DFT results

HSE06 hybrid DFT run on hexagonal intermetallic Pt3Pd3Zn (space group P63/m), neutral antisite platinum on the zinc sublattice, 28 atoms/cell finished: DOS near EF (about ±0.4 eV) = 0.948 states/eV per atom
HSE03 run on Rh2AgAu3Zn6 (space group I4mm) finished: DOS near EF (about ±0.4 eV) = 0.216 states/eV per atom, E_mix (ref. RhAu2Zn3 and RhAg2Zn3, both P4/mmm) = -7.203 meV atom⁻¹
r2SCAN meta-GGA run on rhombohedral strontium palladium germanide (Sr2Pd3Ge) (space group R-3m), neutral antisite palladium on the germanium sublattice, 24 atoms/cell finished: DOS near EF (about ±0.4 eV) = 0.346 states/eV per atom
DFT-LDA run on NiRh2S4 (space group Fd-3m) finished: DOS near EF (about ±0.4 eV) = 0.563 states/eV per atom
r2SCAN meta-GGA run on hexagonal intermetallic Y2IrGa3 (space group P63/mmc) finished: DOS near EF (about ±0.4 eV) = 0.406 states/eV per atom
AM05 run on tetragonal lanthanum palladium gold arsenide (La2Pd3AuAs4) (space group P-4m2) finished: DOS near EF (about ±0.4 eV) = 0.370 states/eV per atom
HSE06 hybrid DFT run on tetragonal intermetallic TiPd2 (space group I4/mmm) finished: DOS near EF (about ±0.4 eV) = 0.436 states/eV per atom
HSE06 hybrid DFT run on tetragonal intermetallic ScPdAg (space group I4mm), cobalt substituting for palladium, site fraction 1/9 finished: DOS near EF (about ±0.4 eV) = 0.444 states/eV per atom, spin polarization near EF = -0.19 %, total spin magnetic moment of the cell = 1.523 μB, largest local spin magnetic moment μ_spin = 2.000 μB